Formula & System & Theory & Remark & E$_{seg}$ at the most stable segregation site, relative to a substitutional site in bulk MoSi$_2$ (negative if bound) [eV] \\
\hline
Co substituting on the Mo site at the (211) twin interface in C11b-type MoSi$_2$ & one segregated atom for every 0.85 nm² of boundary & DFT-PBEsol & not checked against measurements & -0.98 \\
Ru occupying Si sites at the coincidence-lattice interface of tetragonal MoSi$_2$(110) against Ta-terminated TaN(0001) (WC structure) & one impurity atom per 0.71 nm², near-coincidence match of 4:9 surface cells, in-plane rotation 0.1°, misfit accommodated by straining TaN 2.8% and 2.5% & DFT-r2SCAN & not checked against measurements; an idealized interface, with no sites tried inside the TaN; may not be fully relaxed & -3.26 \\
aluminum substituted on an Si site at the coincidence interface of tetragonal MoSi$_2$(110) with Si-terminated 3C-polytype SiC(111) & one impurity atom per 0.71 nm², near-coincidence match of 4:9 surface cells, in-plane rotation 0.1°, misfit accommodated by straining SiC -2% and -2.3% & DFT-PBEsol & not checked against measurements; an idealized interface, with no sites tried inside the SiC & -0.07 \\